Computed values

Calculations on Na on Ga's site in ZnInGaO4 in R3m (ordered model, charge -2, no free-carrier scattering, 1e20 defects/cm³) with PBEsol (partly with r²SCAN force constants) + T-matrix and Boltzmann transport (remark: the same calculation in r2SCAN missed its lab check on dopants that give free carriers; the real, disordered material conducts heat much less well) yield a mode-averaged phonon scattering rate at 0.5 THz due solely to defect-induced mass disorder of 0.0027 ns⁻¹, a mode-averaged phonon scattering rate at 1 THz due solely to defect-induced mass disorder of 0.041 ns⁻¹, a mode-averaged phonon scattering rate at 1.5 THz due solely to defect-induced mass disorder of 0.21 ns⁻¹, a mode-averaged phonon scattering rate at 2 THz due solely to defect-induced mass disorder of 0.57 ns⁻¹, a mode-averaged phonon scattering rate at 3 THz due solely to defect-induced mass disorder of 1.2 ns⁻¹ and a mode-averaged phonon scattering rate at 4 THz due solely to defect-induced mass disorder of 4.6 ns⁻¹.

With r²SCAN+rVV10//rev-vdW-DF2, we obtain for the surface reaction CH₂C(CH)O* + O* ⟶ CH₂C(C)O* + OH* on the Ru(101̄1) slab (remark: not checked against measurements) an energy of reaction with all species adsorbed separately of -0.03 eV.

With DFT-HSE06, we obtain for Zn at the Si position (ZnSi) in α-quartz silica (spin state with total moment 1 μB for defect charge +1 and 0 μB for defect charge 0, metastable form of the defect at charge +1) (remark: it has rearranged away from the named sites; the same atoms are lower as another defect; such values missed their lab check) an E_rel (q = +1, from the q = 0 geometry) of 0.99 eV and an E_rel (q = 0, from the q = +1 geometry) of 1.69 eV.

With rev-vdW-DF2, we obtain for SiH₃Br(ads) on Mo(111) a d(Si_ads–Mo_surf), shortest of 2.52 Å, a d(H_ads–Mo_surf), shortest of 1.85 Å, a d(Br_ads–Mo_surf), shortest of 2.68 Å, a longest Si-H bond length in the adsorbate of 1.78 Å and a Si–Br bond length in the adsorbate of 2.49 Å.

With HSE06-D3(BJ)//r²SCAN+rVV10, we obtain for the reaction GeH2(g) → GeH2* (addition to dangling bonds; the Ge atom bridges the two sites) at the two atoms of one dimer (bare Si and bare Si) on H/Si(001)-(2×1), H-covered everywhere but the reaction site (lateral cell area of 2.36 nm²) (remark: not checked against measurements; one of the step's bonds has already formed) a pre-reaction adsorption energy, negative when bound of -2.09 eV.

With transition-state theory on rev-vdW-DF2//r²SCAN+rVV10, we obtain for the reaction [C4H10O3P]H* + Hf(NMe2)4 → [C4H10O3P]Hf(NMe2)3* + HNMe2 (Hf(NMe2)4 = tetrakis(dimethylamido)hafnium) at a full inhibitor layer of butylphosphonic acid (bound by BuPO3H2 + OH* → PC4H10O3* + H2O; 3.3 per nm²) on amorphous HfO2 with 6.7 OH per nm² (1.19 nm² cell, gas at 10 Pa) (remark: not checked against measurements; from a constrained structure, not a true saddle; one patch of a glass that a learned potential made; the top may be a constrained point on the way into the layer; with estimated vibrations) a k_B T² d ln k/dT for the reaction from the adsorbed state at 250 °C of 0.43 eV, a log k (base 10, k in s⁻¹) for the surface reaction from the adsorbed state at 250 °C of 3.4, a log10 of the rate constant of the reverse reaction in s⁻¹ at 250 °C of 6.8 and a decadic logarithm of the reaction probability per incident molecule at 250 °C of -10.1.